DFT-LDA run on UAsS (P4/nmm, #129), neutral sulfur vacancy defect, 24-atom cell, μi = μi(pure element) finished: defect formation energy = 5.1 eV
HSE06 hybrid DFT run on Ti3Fe4Ga (P4/mmm, #123), neutral iron vacancy defect (8-fold site), 32-atom cell, μi = μi(pure element) (remark: doubtful: it includes the strain energy of another functional's geometry) finished: defect formation energy = 0.2 eV
DFT (PBEsol) run on In3N2P (P3m1, #156), neutral phosphorus vacancy defect (site 1 of 2), 36-atom cell, μi = μi(pure element) finished: defect formation energy = 0.1 eV
rev-vdW-DF2 run on LiSnS2 (R-3m, #166), neutral lithium vacancy defect, 28-atom cell, μi = μi(pure element) (remark: doubtful: it includes the strain energy of another functional's geometry) finished: defect formation energy = 2.3 eV